DFT results

Mg2ZrIr3 (Cmmm), (010) surface, 6.7 Å film | GGA-PBEsol (remark: doubtful) | density of states within about 0.2 eV of the Fermi level: 0.745 states/eV per atom
magnesium cobalt bromide (Mg2CoBr6) (P-31m), freestanding sheet, 1 layer | HSE | electron affinity: 4.04 eV
LiNd2O3H (Immm), (010) surface, 3.6 Å film | r²SCAN | surface energy: 0.95 J/m2
Sn5S6Se4 (C2/m), freestanding sheet, 1 layer | HISS | ionization energy: 7.06 eV
Zr-Ti-Ir-In compound Zr2TiIr2In3 (Amm2), (010) facet, 12.9 Å film | HSE | work function: 3.90 eV
cubic spinel CdIn2O4, Co(In), 25% Co | GW (G₀W₀@HSE06) | theoretical widest gap near the Fermi level: 2.770 eV | theoretical gap between filled and empty levels: 2.770 eV
nickel niobium germanide (NiNbGe2) (P4/nmm), neutral Ni(i), 32-atom cell, from the pure elements | HSE (remark: doubtful: it includes the strain energy of another functional's geometry) | defect formation energy: 0.84 eV
ZnAl2O4 spinel (Fd-3m) | r²SCAN | energy of formation: -2.95 eV/atom; vs lab value: formation enthalpy -2071.1 kJ/mol (cubic, 298 K)
Mg2SeTe (R-3m), (11-20) surface, 12.1 Å film | PBEsol+D4 | electron affinity: 3.93 eV
Cr2AsPS8 (Cm) | r2SCAN+rVV10 | density: 3.126 g/cm³ | mean distance to the nearest neighbour: 2.158 Å | lattice constant a: 11.08 Å | lattice constant b: 7.269 Å | lattice constant c: 6.152 Å | β of the conventional cell: 91.57 °
silver copper titanium sulfide (Ag2CuTiS4) (I-42m) | GGA-PBEsol | density of states within about 0.4 eV of the Fermi level: 0.536 states/eV per atom
Mg4Sn3Ge3O16 (P3m1), neutral V(Mg) (site 2 of 4), 26-atom cell, from the pure elements | HSE (remark: doubtful: it includes the strain energy of another functional's geometry) | defect formation energy: 11.10 eV
Ni-Pd-Ag-Bi compound Ni5PdAgBi (Amm2) | r²SCAN | density of states within about 0.4 eV of the Fermi level: 0.893 states/eV per atom | spin polarisation near the Fermi level: -51.89 % | shear modulus (Hill average): 51.73 GPa | Young's modulus (Hill average): 139.6 GPa | largest spin moment on one atom: 0.487 μB | energy of mixing from Pd6AgBi and Ni6AgBi in the P4/mmm structure: 24.25 meV/atom
Ti-Ru-Rh-Zn compound TiRuRhZn (F-43m), (110) facet, 4.3 Å film | r²SCAN | surface energy: 2.19 J/m2
α-Fe | AM05 | density of states within about 0.4 eV of the Fermi level: 0.949 states/eV per atom | spin polarisation near the Fermi level: 35.06 % | largest spin moment on one atom: 2.106 μB; vs lab value: ordered moment 2.18 μB (for Fe, spin moment, 3d plus 4s, neutron diffraction)
zirconium tin sulfide (ZrSnS4) (Cm), freestanding sheet, 1 layer | r2SCAN+D3(BJ) | electron affinity: 6.26 eV
W-Co-Al compound W3Co2Al3 (P-62m) | HSE | theoretical band gap: 0.00 eV
monoclinic TaTe2 (C2/m) | DFT-LDA (remark: doubtful: a reported test of magnetic order or of stability may not show what is said of it) | density of states within about 0.4 eV of the Fermi level: 0.412 states/eV per atom
HfIrCoIn (F-43m) | SevenNet-l3i5 (machine-learned potential) (remark: without LO-TO splitting) | top optical phonon: 157 cm-1
VPt3S2Se6, freestanding sheet | r2SCAN+D3(BJ) | electron affinity: 5.09 eV
barium platinum phosphide (BaPtP2) (P2/m), neutral Pt(P), 32-atom cell | HSE | density of states within about 0.4 eV of the Fermi level: 0.152 states/eV per atom
Ir-Co compound Ir4Co5, (110)-oriented slab, about 11 Å thick ({100} on the underlying cubic axes), with Ru for the outermost Co | r²SCAN | density of states within about 0.2 eV of the Fermi level: 1.261 states/eV per atom | spin polarisation near the Fermi level: -20.23 % | largest spin moment on one atom: 1.944 μB
In2Ga2Se3Te, neutral Ga vacancy (next to 1 In, 1 Se and 2 Te) in a sheet, 32-atom cell, from the pure elements | HSE (remark: doubtful: it includes the strain energy of another functional's geometry) | defect formation energy: 2.69 eV
MgHg4Se2S2Te (C2) | SevenNet-0+D3(BJ) (machine-learned potential) | volume: 28.2 Å³/atom